amorphous HfO$_{2}$ initially with 6.7 OH per nm², after 6.7 per nm² of the OH were replaced with Cl, recoil ejection of HfCl from the surface, kick along the outward normal to the group HfCl as a whole with ligands that it shared with its neighbours, which has 3 Hf-O, 3 Hf-Cl and 1 Cl-Hf bonds to the surface and whose Hf lies 3.66 Å below the highest atom, 1.19 nm² cell at 0 K, one trajectory after a recoil of 15.38 eV by r2SCAN molecular dynamics (remark: may be off, as the trajectory didn't conserve energy well; a learned potential made the glass) → gain in potential energy (at 179.74 fs) 9.88 eV, gain in potential energy (at 227.74 fs) 9.65 eV, gain in potential energy (at 296.69 fs) 10.25 eV, gain in potential energy (at 376.18 fs) 9.85 eV, gain in potential energy (at 436.18 fs) 10.15 eV, gain in potential energy (at 505.14 fs) 9.96 eV
Si(100)-(2×1), with one H on each dimer atom, one impact of a neutral 5 eV H atom, incident along the normal, aimed at a point 0.1 Å from the highest Si atom, on a line that passes 0.58 Å from H 1.4 Å above the top and 0.10 Å from Si at the top, slab at 0 K, depths below the host's highest atom, negative above it by r2SCAN molecular dynamics (remark: the total energy wasn't well conserved; one trajectory, not a mean) → gain in potential energy (at 85 fs) 1.31 eV, gain in potential energy (at 205.3 fs) 2.58 eV
F-bearing amorphous Al$_{2}$O$_{3}$, rearranged, one impact of a neutral 25 eV Ar atom, incident along the normal, aimed at a point 0.1 Å from the highest atom, which is F, on a line that passes 0.07 Å from F 1.3 Å above the top and 0.98 Å from Al at the top, slab at 0 K, depths below the host's highest atom, negative above it by r2SCAN molecular dynamics (remark: one trajectory, not a mean; a learned potential made the glass) → gain in potential energy (at 1.2 fs) -0.01 eV, gain in potential energy (at 7.1 fs) 0.14 eV, gain in potential energy (at 13 fs) 2.05 eV, gain in potential energy (at 20.5 fs) 10.06 eV, gain in potential energy (at 39.8 fs) 8.57 eV, gain in potential energy (at 67 fs) 12.62 eV